Simulation summary

Task: estimate the DFT (PBEsol) result for GeSi3O8 (Fmm2).
Answer: E_form -2.55 eV per atom

Task: estimate the DFT (PBEsol) result for fcc Sn.
Answer: length of lattice vector a 4.739 angstrom, mass density 7.410 g/cc, average nearest-neighbour interatomic distance 3.351 angstrom, shortest Sn nearest-neighbour distance 3.351 angstrom and maximum distance from Sn to its first-shell neighbors 3.351 angstrom
Experiment gives Sn (phase not stated) a density of 7.3 g/cm³ (293 K, higher of two allotrope values).